| Compound | Symmetry | Method | Computed excess of the least direct gap over the band gap by DD-RSH-CAM [eV] |
|---|---|---|---|
| orthorhombic strontium carbonate | Cmcm | DD-RSH-CAM with spin-orbit coupling | 0.15 |
| orthorhombic Cs$_{2}$SnI$_{4}$ (cesium tin iodide) | Cmce | DD-RSH-CAM with spin-orbit coupling | 0.00 |
| alpha-quartz germanium oxide | - | DD-RSH-CAM with spin-orbit coupling | 0.05 |
| orthorhombic niobium oxide phosphate | C222$_{1}$ | DD-RSH-CAM with spin-orbit coupling | 0.03 |
| low-cristobalite AlPO4 | C2221 | DD-RSH-CAM | 0.00 |
| AgSnF5·H2O | Pc | DD-RSH-CAM with spin-orbit coupling | 0.04 |
| tetragonal niobium dioxyfluoride | P4mm | DD-RSH-CAM with spin-orbit coupling | 0.29 |
| rhombohedral calcium nitride | R-3c | DD-RSH-CAM | 0.07 |
| bridgmanite (magnesium metasilicate) | - | DD-RSH-CAM | 0.04 |
| NaSbO3 | Pm-3m | DD-RSH-CAM with spin-orbit coupling | 1.26 |
| chalcopyrite zinc silicon nitride | - | DD-RSH-CAM with spin-orbit coupling | 0.22 |
| monoclinic BaTe$_{2}$O$_{7}$ | C2/c | DD-RSH-CAM with spin-orbit coupling | 0.03 |